Calculated properties

- monoclinic Cd2Sb3I (C2/c): r2SCAN+rVV10 frequency of the lowest-lying optic mode at the zone centre 27 cm-1, highest zone-centre vibrational frequency including the LO shift 189 cm-1, mean wavenumber of the polar vibrational modes 57 cm-1